Simulation summary

PBEsol run on rhombohedral InGaSbAs (112̄0) surface (#160), 6.5 Å thick finished: surface formation energy = 0.58 J/m2
PBEsol run on wurtzite AlAs (101̄0) surface, 10.4 Å thick finished: surface formation energy = 0.71 J/m2
revPBE run on rhombohedral HgZnSeTe (112̄0) surface (#160), 6.5 Å thick (remark: doubtful: it includes the strain energy of another functional's geometry) finished: surface formation energy = 0.16 J/m2
MEAM (force field) run on α-Fe (110) surface, 11.8 Å thick finished: surface formation energy = 2.35 J/m2; vs measured: Fe (Im-3m): mean surface energy = 2.1 J/m² (generally measured just below the melting point)
PBEsol run on orthorhombic Pb₃Sn₂Se₂Te₃ (010) surface (#44), 9.4 Å thick finished: surface formation energy = 0.25 J/m2
PET-OMAD-S (machine-learned potential) run on rhombohedral TaNbCN (112̄0) surface (#166), 4.7 Å thick finished: surface formation energy = 3.01 J/m2
PET-MAD-S 1.6 (machine-learned potential) run on trigonal ordered CdSe₀.₅Te₀.₅ (112̄0) surface (#156), 11.3 Å thick finished: surface formation energy = 0.25 J/m2
PBE run on MoGeSi (Pmn21), (100) surface, 3.4 Å film finished: surface formation energy = 1.83 J/m2
PET-OMAD-S (machine-learned potential) run on hexagonal sodium gold selenide (NaAuSe) (#194), (112̄0)-oriented surface, 8.8 Å thick finished: surface formation energy = 0.14 J/m2
MACE-MPA-0 (machine-learned potential) run on PdNiSi2 (P21), (100) surface, 4.5 Å film finished: surface formation energy = 0.88 J/m2
PET-OMat-S (machine-learned potential) run on Na2MnN2 (P-3m1), (11-20) surface, 5.9 Å film finished: surface formation energy = -0.05 J/m2
PBE+D3 run on rhombohedral MgSiN₂ (112̄0) surface (#160), 9.2 Å thick (remark: doubtful: it includes the strain energy of another functional's geometry) finished: surface formation energy = 1.23 J/m2
MACE-MPA-0 (machine-learned potential) run on orthorhombic zirconium nickel silicide (ZrNiSi₂) (#31), (010)-oriented surface, 17.2 Å thick finished: surface formation energy = 1.96 J/m2
PBEsol run on δ′-NbN (P63/mmc), (11-20) surface, 7.4 Å film finished: surface formation energy = 2.94 J/m2
PBE run on Cu2Sb-type MnAlGe (100) surface, 5.8 Å thick (remark: doubtful: it includes the strain energy of another functional's geometry) finished: surface formation energy = 1.40 J/m2
rigid-ion Morse (force field) run on α-quartz SiO₂ (0001) surface (#154), 5.5 Å thick finished: surface formation energy = 2.65 J/m2; vs measured: SiO2 (quartz, P3121): mean surface energy = 0.78 J/m² (powder)
revPBE run on TaNiAl2 (I-4m2), (100) surface, 7.5 Å film (remark: doubtful: it includes the strain energy of another functional's geometry) finished: surface formation energy = 1.92 J/m2
PBEsol run on hexagonal intermetallic LiAg (101̄0) surface (#194), 10.2 Å thick (remark: doubtful: it includes the strain energy of another functional's geometry) finished: surface formation energy = 0.80 J/m2
PBEsol run on orthorhombic titanium tin oxide (TiSnO₄) (#65), (100)-oriented surface, 10.0 Å thick (remark: doubtful: it includes the strain energy of another functional's geometry) finished: surface formation energy = 1.27 J/m2
PBE run on orthorhombic ordered Cd₀.₈Hg₀.₂Te (100) surface (#44), 4.6 Å thick (remark: doubtful: it includes the strain energy of another functional's geometry) finished: surface formation energy = 0.21 J/m2
PET-MAD-S 1.6 (machine-learned potential) run on trigonal Ga₂AlBAs₄ (112̄0) surface (#156), 9.6 Å thick finished: surface formation energy = 0.50 J/m2
PBE run on cubic intermetallic SrHg (110) surface (#221), 11.4 Å thick finished: surface formation energy = 0.50 J/m2
PBEsol run on monoclinic ordered Ta₀.₅Nb₀.₅P (010) surface (#7), 4.7 Å thick finished: surface formation energy = 2.33 J/m2
PBEsol run on rhombohedral cobalt nickel silicide (CoNiSi₄) (#166), (112̄0)-oriented surface, 7.5 Å thick finished: surface formation energy = 1.76 J/m2